Calculated properties

Formula  Space group  System  Functional  Mean atomic volume [Å^3/atom]
Nb5Fe  P4/mmm  -  GGA-PBEsol  16
FrBiCl6  R-3  -  PET-MAD-S 1.6 (machine-learned potential)  31
tetragonal Ag2CuTaTe4  P-42m, no. 111  at 3 GPa  SevenNet-l3i5 (machine-learned potential)  28
trigonal ordered NbS1.25Se0.75  P3m1, no. 156  -  rVV10  21
HgInCl  F-43m  -  LDA  28
MnNi2Ga  Fm-3m  -  PET-OMat-S (machine-learned potential)  12
tetragonal KS8  I-4m2, no. 119  -  GGA-PBEsol  29
tetragonal LaYH4  P4/mmm, no. 123  SL with (m, n) = (1, 1)  HSE  13